First-principles data

According to PBEsol0, GeO₈Ti₂Zr in I4̄ (constrained to the Hf₂ZrGeO₈ lattice) has a lowest optical phonon at the zone centre (negative if imaginary) of 89.96 cm⁻¹.
At the DFT-PBEsol level, Ag₂Si₂Y in I4/mmm shows a lowest optical phonon at the zone centre (negative if imaginary) of 95.16 cm⁻¹, a resistivity from phonons at 300 K (in the basal plane) of 10.63 μΩ cm, a resistivity from phonons at 300 K (along c) of 11.95 μΩ cm, an electron-phonon coupling constant λ of 0.183 and an electrons' mean free path at 300 K of 19.98 nm.